Simulation summary

LiAgPdF6 (space group P-31c, No. 163); r²SCAN shifted to the HSE06 gap; calculated absorption onset energy minus bandgap: 0.03 eV; direct optical absorption onset E_onset at 10 μm⁻¹: 2.27 eV; α at 589 nm (direct transitions only): 0.00 per μm; photovoltaic efficiency limit of a 0.5 μm film from direct optical transitions: 18.4 %
RbZnPuSe3 (space group Cmcm, No. 63); r²SCAN+rVV10 shifted to the HSE06 gap; calculated absorption onset energy minus bandgap: 0.58 eV; direct optical absorption onset E_onset at 10 μm⁻¹: 2.76 eV; α at 589 nm (direct transitions only): 0.00 per μm; photovoltaic efficiency limit of a 0.5 μm film from direct optical transitions: 9.7 %
Ba2CuPO (space group P21/m, No. 11); r²SCAN shifted to the HSE06 gap; calculated absorption onset energy minus bandgap: 0.08 eV; direct optical absorption onset E_onset at 10 μm⁻¹: 2.17 eV; α at 589 nm (direct transitions only): 5.4 per μm; photovoltaic efficiency limit of a 0.5 μm film from direct optical transitions: 30.7 %
Mg3PuZr2N6 (space group C2/m, No. 12); r²SCAN shifted to the HSE06 gap; calculated absorption onset energy minus bandgap: 0.06 eV; direct optical absorption onset E_onset at 10 μm⁻¹: 2.02 eV; α at 589 nm (direct transitions only): 15 per μm; photovoltaic efficiency limit of a 0.5 μm film from direct optical transitions: 25.8 %